Simulation summary

formula; space group; theory; ΔEf [eV atom⁻¹]
Pt5TlSi; P4/mmm; r2SCAN meta-GGA; -0.38
Y5Rh4Pd; P4/mmm; r2SCAN meta-GGA; -0.88